Calculated properties

- ZnO, Na-S pair (NaZn–SO), charge 0, spin 1/2, about C3v symmetry, nucleus: O with 4 Zn at 1.96 to 1.98 Å, 3.21 Å from the atom with the most spin, mean of 3 alike: PBEsol on HSE06 geometries (remark: this charge is never the stable one; not a gapped ground state in this method; the sign means little, as η is near 1) ¹⁷O quadrupolar coupling constant C_Q -0.72 MHz
- an As vacancy with added Cl near the interface of Al2O3 on cation-terminated In0.5Ga0.5As(001), 2.0 Å into the In0.5Ga0.5As from interface 1, the upper cation-terminated (001) face of In0.5Ga0.5As against Al2O3: DFT-HSE06 (remark: one site in one model; includes a wider rearrangement of the stack; not checked against measurements) ΔE(passivation) with Cl2 molecules as the source or sink of atoms, for ε_F at midgap in In0.5Ga0.5As (negative values exothermic) -2.00 eV, passivation energy E_pass (HCl in, 1/2 H2 out, negative = exothermic) at midgap Fermi level of In0.5Ga0.5As -1.02 eV
- monoclinic ZrO2, Ca-vacancy pair (CaZr–VO), charge 0, on the O site with 3 Zr at 2.05 to 2.16 Å, atom: Ca with 6 O at 2.20 to 2.34 Å, part of the defect: DFT-r2SCAN ground-state partial charge on calcium from Bader analysis 1.56 e
- Cl elimination from adsorbed cyclo[CH(SiCl)CHCHCHCH] to cyclo[CH(Si)CHCHCHCH]* and Cl* on the NiSi(010) surface terminated by both Ni and Si (axes b < a < c): rev-vdW-DF2 (remark: not checked against measurements) reaction energy with each species adsorbed separately 0.05 eV
- gaseous MgH, name: magnesium monohydride: binary-encounter-Bethe (BEB) theory on G0W0 levels//ωB97X-D3(BJ) (remark: not checked against measurements) rate coefficient for ionization by electron impact (Maxwell–Boltzmann distribution, k_BT_e = 2 eV) 1e-15 m³/s, rate coefficient for ionization by electron impact (Maxwell–Boltzmann distribution, k_BT_e = 3 eV) 4.7e-15 m³/s, rate coefficient for ionization by electron impact (Maxwell–Boltzmann distribution, k_BT_e = 5 eV) 1.8e-14 m³/s, rate coefficient for ionization by electron impact (Maxwell–Boltzmann distribution, k_BT_e = 10 eV) 5.8e-14 m³/s
- amorphous Ga-Zn-O with Ga:Zn = 5:1, O atom (bonded to 2 Ga and 1 Zn; 3.04 Å from the defect) at an O vacancy with one H 2.9 Å away (charge -1; as H on metal; the missing O was bonded to 3 Ga; the metals nearest to the vacant site are Ga at 1.6 Å, Ga at 1.6 Å, Ga at 2.1 Å, Ga at 3.4 Å and Ga at 3.4 Å): LAK on r²SCAN geometries (remark: such values missed their lab check; a learned potential made the glass; metals trap two of the electrons) ¹⁷O quadrupolar coupling constant C_Q 3.97 MHz
- (101) surface of α-cristobalite SiO2 with OCH3 at a coverage of 4.9 nm⁻², N atom (in NH2; bonded to 2 H, and to C of the surface; accepting an H bond from O, donating an H bond to O) of reacted NH3 (split into CH5N (with CH3 from the slab, with no bond to the surface) and H (on O)), coverage 0.61 per nm²: r²SCAN ΔSCF on r²SCAN+rVV10 geometries (remark: its lab check passed, but had no case like this; other products may be lower) N 1s core ionization energy (relative to the vacuum level of the surface with no adsorbate, calibrated using one experimental peak) 404.41 eV
- GaN(0001) with three quarters of the topmost Ga atoms bearing OH and the remaining quarter bearing H2O, reaction O-H* + WF6 → O-WF5* + HF (first ligand exchange), 1.05 nm² cell: HSE06-D3(BJ)//r²SCAN+rVV10 (remark: r2SCAN+rVV10 missed its lab check on barriers; a higher saddle may lie on the way; other bonds change too; the polar slab has an unscreened field) transition-state energy relative to the adsorbed state 1.13 eV, energy of the transition state above the separated reactants -0.58 eV, reverse activation energy from an intermediate 1.16 eV, effective energy barrier including the desorption step (largest climb from any state to any later state) 1.13 eV